First-principles data

With r2SCAN+rVV10, we obtain for RbLiRhF6(11-20) in P312 (10.5 Å slab) a largest atomic spin magnetic moment of 0.631 μB.